{"formula": "Li6SbAsO8", "sg": "P2", "case": "neutral O vacancy (next to 1 As), 32-atom cell, from the pure elements", "xc": "SevenNet-l3i5 (machine-learned potential)", "formation enthalpy [eV]": 3.17}
{"formula": "Ge2SiN4", "sg": "#9", "case": "neutral hydrogen at an interstitial site, pure-element reservoirs, 28-atom supercell", "xc": "PBEsol", "formation enthalpy [eV]": 1.89}
{"formula": "LiAlSe2", "sg": "#166", "case": "neutral vacant selenium site, pure-element reservoirs, 28-atom supercell", "xc": "MS2", "remark": "doubtful: it includes the strain energy of another functional's geometry", "formation enthalpy [eV]": 3.49}
{"formula": "Al2O3", "sg": "#60", "case": "neutral lithium at an interstitial site, O-rich limit, 40-atom supercell", "xc": "PBE+D3", "remark": "doubtful: it includes the strain energy of another functional's geometry", "formation enthalpy [eV]": 5.03}
{"formula": "LiMgPtSn", "sg": "#216", "case": "neutral vacant platinum site, pure-element reservoirs, 32-atom supercell", "xc": "RPBE", "remark": "doubtful: it includes the strain energy of another functional's geometry", "formation enthalpy [eV]": 2.34}
{"formula": "InGaAl2N4", "sg": "#6", "case": "neutral vacant indium site, pure-element reservoirs, 32-atom supercell", "xc": "MACE-MPA-0 (machine-learned potential)", "formation enthalpy [eV]": 5.10}
{"formula": "In3GaTe2Se2", "sg": "#156", "case": "neutral vacant gallium site, pure-element reservoirs, 32-atom supercell", "xc": "revPBE+D3", "remark": "doubtful: it includes the strain energy of another functional's geometry", "formation enthalpy [eV]": 2.22}
{"formula": "GaAlP2", "sg": "#115", "case": "neutral vacant phosphorus site, pure-element reservoirs, 32-atom supercell", "xc": "PBE", "formation enthalpy [eV]": 3.84}
{"formula": "ScGe2SbTe5", "sg": "#156", "case": "neutral antisite antimony on the germanium sublattice (site 2 of 2), pure-element reservoirs, 36-atom supercell", "xc": "rVV10", "formation enthalpy [eV]": 0.80}
{"formula": "SiC", "sg": "P3m1", "case": "neutral C vacancy (site 1 of 5), 40-atom cell, Si-rich", "xc": "vdW-DF-cx", "remark": "doubtful: it includes the strain energy of another functional's geometry", "formation enthalpy [eV]": 3.59}
{"formula": "HfZr4N5", "sg": "I4/m", "case": "neutral N vacancy (next to 1 Hf and 5 Zr), 30-atom cell, from the pure elements", "xc": "r2SCAN", "formation enthalpy [eV]": 3.63}
{"formula": "Sb4S3SeTe2", "case": "neutral Te vacancy (6-fold site) in a sheet, 20-atom cell, from the pure elements", "xc": "PBE", "remark": "doubtful: it includes the strain energy of another functional's geometry", "formation enthalpy [eV]": 1.18}